Calculated properties

Within r²SCAN, an O atom (bonded to 2 In and 1 Zn; 3.58 Å from the defect) at an O vacancy holding two H (charge 0; as two H on metals; the missing O was bonded to 2 In and 1 Zn; nearest metals In at 2.0 Å, In at 2.1 Å, Zn at 2.2 Å, Ga at 2.9 Å and Zn at 3.3 Å) in a-InGaZnO4 (cooling rate 3 K/ps) (remark: such values missed their lab check; a learned potential made the glass; the sign means little, as η is near 1) is found to have a ¹⁷O QCC (C_Q) of 4.75 MHz and a quadrupolar asymmetry of 0.96.